Simulation summary

amorphous SiO2 (4.1 F nm⁻²), ligand transfer F* + BBr3 → Br* + BFBr2, which hands Br to a top Si atom (originally bonded to 3 O and 1 F), surface area of 1.45 nm² per cell by ωB97M-V//r²SCAN+rVV10 (remark: r2SCAN+rVV10 missed its lab check on barriers; one patch of a glass that a learned potential made; the surface is metastable, as it has a lower form) → activation barrier (from the adsorbed state) 1.59 eV, transition-state energy (relative to the separated reactants) 1.03 eV, reverse barrier (from the adsorbed products) 1.55 eV, overall barrier (largest rise from any state to a later one, desorption included) 1.59 eV
germanium (100)-(2×1) surface whose dimers each carry one OH and one H, with OH always on the same side of the row, etch step (*Ge)2(*GeH)Ge(OH) + H2O(g) + H2O(g) → (*Ge)2Ge(OH)2 + *GeH2 + H2O(g) (H2O breaking the Ge-Ge dimer bond, with a second H2O as the proton's relay), reactive Ge, pre-reaction bond lengths O 1.80, Ge 2.44, Ge 2.45, Ge 2.51 Å, 2.51 Å bond broken, 1.28 nm² supercell by RPBE//r²SCAN+rVV10 (remark: r2SCAN+rVV10 missed its lab check on barriers; a higher saddle may lie on the way; the saddle covers only part of the step) → activation barrier (from the adsorbed state) 1.56 eV, transition-state energy (relative to the separated reactants) 1.03 eV, reverse barrier (from the adsorbed products) 0.63 eV